| formula | space group | case | method | remark | result |
|---|---|---|---|---|---|
| a-Ga-Zn-O (cation ratio Ga:Zn = 1:5) | - | Zn atom (bonded to 4 O; 3.51 Å from the defect) at an O vacancy (charge +2; the missing O was bonded to 1 Ga and 2 Zn; nearest metals Zn at 1.8 Å, Zn at 1.8 Å, Ga at 2.9 Å, Zn at 3.1 Å and Zn at 3.5 Å) | HSE06 on r2SCAN geometries | such values missed their lab check; a learned potential made the glass | ⁶⁷Zn C_Q -21.0 MHz |
| InAlP2 | P-4m2 | Ru on In's site | r2SCAN with HSE06 band edges | - | no-phonon line energy for electron trapping by the defect in charge state +1 1.33 eV; lattice reorganization energy λ (e⁻ capture, initial q = +1) 0.23 eV; average phonon energy ⟨ħω⟩ for electron trapping at a defect of charge +1 34 meV; lower bound to the Huang-Rhys S factor for electron capture at a centre in charge state +1 6.6; configuration-coordinate crossing-point barrier for electron capture by the +1 charge state 1.35 eV; emission linewidth at 300 K for electron capture by the +1 charge state 0.27 eV |
| Bi₃SbTe₆ | R-3m | C in an interstitial position, ordered phase of the alloy | DD-RSH-CAM | a lower state may be missing; a further charge may be stable; this method missed its lab check | minimum stable charge state -2 e |
| Ag(111) (clean surface) | - | ordered monolayer of the alkyne C10H18 (R-C≡CH → RCC* + ½ H2, R = octyl), 5.56 molecules/nm², 2 per cell | optB88-vdW on rev-vdW-DF2 geometries | this kind of calculation missed its lab check; such changes were mostly too negative; noisy by about 0.05 eV | ΔΦ -1.71 eV |